DFT results

At the r²SCAN level, interstitial hydrogen near the interface between amorphous ZrO2 and the underlying amorphous Al2O3 (2.7 Å inside a-Al2O3 from interface 1, coordinated by 1 O (q = +1) or 1 Al (q = -1)) (remark: one site in one model; one charge is only metastable; the same calculation in HSE06 missed its lab check) shows a (+1/0) charge transition level above the a-ZrO2 VBM of 4.91 eV.